DFT results

When Si2MoWO10 (P-1) is calculated with PBEsol, the bulk modulus is 75 GPa. When tetragonal AlCuS₄Zn₂ (I4̄2m) is calculated with PBEsol, the bulk modulus is 84 GPa.